Computed values

| Compound | Space group | Case | Method | Remark | Electron spin dipole-dipole part of the fine-structure parameter D [MHz] | Unsigned ZFS E value (electron spin dipolar term only) [MHz] |
|---|---|---|---|---|---|---|
| diamond (carbon) | - | C vacancy neighboring substitutional N, charge q = -1, electron spin 1, symmetry ≈ C_3v | PBEsol on HSE06 geometries | such values missed their lab check; not corrected for spin contamination | 3137 | 0.00 |
| 4H-SiC | P63mc | Mg on Si's site, 4H polytype, charge 0, spin 1, on the quasi-cubic site of Si, about Cs symmetry | PBEsol on HSE06 geometries | such values missed their lab check; not corrected for spin contamination; values under 150 MHz may be the supercell's | 1280 | 78 |
| α-quartz silicon dioxide | #154 | P-on-Si substitution neighboring a C-on-O substitution, q = +1, S = 1, approximate C1 symmetry | PBEsol on HSE06 geometries | such values missed their lab check; not corrected for spin contamination | 21167 | 210 |
| c-elemental silicon | - | C at an interstitial site neighboring substitutional C, charge state 0, spin state S = 1, symmetry close to D$_{2d}$ | r2SCAN on HSE06 geometries | such values missed their lab check; not corrected for spin contamination | -290 | 0.00 |
| B1 magnesia | - | N-on-O substitution, +1 charge state, S = 1, nearly D3d | DD-PBE0 on HSE06 geometries | such values missed their lab check; not corrected for spin contamination | 40252 | 0.00 |